r²SCAN run on Hf4Mn2In5 in P2/m finished: absolute value of the spin moment μS at the Hf site (SOC included) = 0.19 μB, absolute value of the spin moment μS at the Mn site (SOC included) = 2.81 μB, total spin mag. moment incl. SO coupling = 4.40 μB per formula unit
r²SCAN run on NiMn2S4 in Fd-3m finished: σ_abs/V for a small spherical nanoparticle in water at λ = 400–700 nm = 18 μm²/μm³, σ_abs/V for a small spherical nanoparticle in water at λ = 700–1350 nm = 11 μm²/μm³
r²SCAN run on tetragonal Mg3MnAu4 in P4/mmm, tetragonal finished: absolute value of the spin moment μS at the Mn site (SOC included) = 4.22 μB, total spin mag. moment incl. SO coupling = 4.38 μB per formula unit
r²SCAN run on orthorhombic Sc6Mg5Sn in Cmmm, orthorhombic finished: theoretical energy gap = 0.00 eV